Calculated properties

[TaOF2(OH)3]²⁻ in aqueous solution, octahedral structure, 2S + 1 = 1 by ωB97M-V/SMD//B3LYP-D4 with no outer waters => min. Ta-F Wiberg bond order (WBO) 0.40, maximum Ta–F Wiberg bond index 0.53, Wiberg bond index between tantalum and the oxo oxygen 1.56, lowest Ta–OH Wiberg bond index 0.68, largest Ta–O(hydroxo) Wiberg bond index 0.70
aqueous [TaOF3(OH)(H2O)]⁻, distorted octahedral, singlet by ωB97M-V/SMD//B3LYP-D4 with no outer waters => min. Ta-F Wiberg bond order (WBO) 0.58, maximum Ta–F Wiberg bond index 0.61, Wiberg bond index between tantalum and the oxo oxygen 1.67, Ta-OH bond order (Wiberg) 0.80, WBI for the Ta–O_water bond 0.19